We ran DFT (PBEsol) on Sr2HfSnO6 [P4/mbm] and found that its heat of formation is -2.87 eV per atom.

When SnO₂ [P3₁21, #152] is calculated with SevenNet-l3i5 (machine-learned potential), the heat of formation is -1.32 eV per atom. In experiments on SnO2 (cassiterite, P42/mnm), the formation enthalpy is -577.63 kJ/mol, or -1.9956 eV/atom (298 K).